First-principles data

1. PaYO4 (I4_1/amd, No. 141): DFT-r2SCAN average volume per atom 12.9 A^3/atom
2. Ca2AgNi2V3O12 (P21/c): r2SCAN+U average volume per atom 12.5 A^3/atom
3. Sm12Ni27Sb20 (Pmm2): r2SCAN+rVV10 average volume per atom 18.4 A^3/atom
4. FeTi6SbO16 (C2/m): DFT-r2SCAN average volume per atom 10.6 A^3/atom